First-principles data

formula  space group  system  functional  remark  electron affinity [eV]
monoclinic zinc tungsten oxide (110)  P2/c, #13  O termination above O, from the bulk band edges  r2SCAN meta-GGA  -  5.46
triclinic MgO₁₀V₄ (011̄)  P1̄, #2  O (out of VO) termination above V (out of VO) and O, from the bulk band edges  HSE06 hybrid DFT  -  5.87
orthorhombic BaCuFO₄P (010)  P2₁2₁2₁, #19  a half layer of O termination above a half layer of O, Cu, O, P, F, BaO, BaO, F, P, O, Cu, 2 O, 2 O and Cu, from the bulk band edges  r2SCAN meta-GGA  -  5.24
monoclinic Bi₂O₇Si₂ (110)  C2/m, #12  O termination above O and Bi, from the bulk band edges  r2SCAN meta-GGA  -  3.80
monoclinic trisilver phosphate (101̄)  C2/c, #15  a half layer of Ag termination above O, from the bulk band edges  r2SCAN meta-GGA  -  4.47
AgIn2AsTe2  I-4m2  (100) surface, ending in AgIn2AsTe2 over AgIn2AsTe2, from the bulk band edges  r2SCAN+rVV10  -  4.81
rhombohedral BiIrO₆Sr₂ (0001)  R3̄, #148  a half layer of Bi termination above Sr, from the bulk band edges  HSE06 hybrid DFT  -  2.83
triclinic Cu₅O₁₃Sc₅ (211)  P1, #1  O termination above 2 O, from the bulk band edges  r2SCAN meta-GGA  -  5.00
monoclinic IrO₄Sr (001)  C2/c, #15  O termination above O and SrIr, from the bulk band edges  r2SCAN meta-GGA  -  5.22
monoclinic CrFO₄Y (110)  C2/m, #12  F termination above O, from the bulk band edges  HSE06 hybrid DFT  -  6.18
DyPtSb  F-43m  (311) surface, ending in Pt over Sb, from the bulk band edges  HSE06 hybrid DFT  4f levels left out  3.71
monoclinic OsSSb (001)  P2₁/c, #14  Sb termination above S, from the bulk band edges  r2SCAN meta-GGA  -  3.57
trigonal Al₃Cl₁₂Tb (101̄2)  P3₁12, #151  Cl termination above Cl and 2 Cl, from the bulk band edges  r2SCAN+rVV10  4f levels left out  3.56
orthorhombic O₇Sc₃W (110)  C222₁, #20  a half layer of O termination above 2 O and 2 Sc, from the bulk band edges  HSE06 hybrid DFT  -  3.58
Cu2InGaTe2Se2  C2  (20-1) surface, ending in Te over CuGa, from the bulk band edges  r2SCAN+rVV10  -  4.54
orthorhombic barium metatantalate (100)  Pbam, #55  O termination above O and O, from the bulk band edges  HSE06 hybrid DFT  -  2.66
cubic Ba₂MgO₆Te (110)  Fm3̄m, #225  2 O termination above Ba₂MgTeO₂, from the bulk band edges  r2SCAN meta-GGA  -  3.54
tetragonal erbium vanadate (101)  I4₁/amd, #141  Er termination above 2 O, from the bulk band edges  HSE06 hybrid DFT  4f levels left out  2.39
monoclinic mercuric tungstate (001)  C2/c, #15  a half layer of Hg termination above 2 O, from the bulk band edges  r2SCAN meta-GGA  -  4.66
orthorhombic neodymium ferrite (100)  -  2 O termination above Nd, from the bulk band edges  r2SCAN+U  4f levels left out  3.45
trigonal BiO₈ScV₂ (112̄0)  P3̄m1, #164  2 O termination above BiScV₂O₄, from the bulk band edges  r2SCAN meta-GGA  -  5.12
LuNbO4  P2/c  (11-1) surface, ending in O over 2 O, from the bulk band edges  HSE06 hybrid DFT  -  3.30
chalcopyrite MgSb₂Sn (001)  -  a half layer of Sb termination above MgSn, from the bulk band edges  r2SCAN+rVV10  -  4.15
trigonal Ir₂P₂Sr (101̄1)  P3₂21, #154  SrIr termination above P, from the bulk band edges  r2SCAN meta-GGA  -  2.96